the relaxation of a second structure type (r2SCAN) gives fluorite-type lanthanum dihydride [Fm-3m] a calculated Kohn–Sham gap of the rutile phase of 0.00 eV.